Simulation summary

When InAl3BAs5 in R3m is calculated with MACE-MPA-0 (machine-learned potential) (remark: without LO-TO splitting), the highest phonon wavenumber at q = 0 (without LO–TO splitting) is 463 cm⁻¹.

We ran PET-MAD-S 1.6+D3(BJ) (machine-learned potential) on Rb3KCu2Sb2 in Pm (remark: doubtful: it relaxed to a cell whose proportions differ from the given one's by over 8%; without LO-TO splitting) and found that its highest phonon wavenumber at q = 0 (without LO–TO splitting) is 249 cm⁻¹.

We ran SevenNet-0 (machine-learned potential) on MnFeCo2Ni in Fmm2 (remark: doubtful: it relaxed to a cell whose proportions differ from the given one's by over 8%; without LO-TO splitting) and found that its highest phonon wavenumber at q = 0 (without LO–TO splitting) is 291 cm⁻¹.

When In2CN2O2 in P-3m1 is calculated with SevenNet-l3i5 (machine-learned potential) (remark: without LO-TO splitting), the highest phonon wavenumber at q = 0 (without LO–TO splitting) is 2109 cm⁻¹.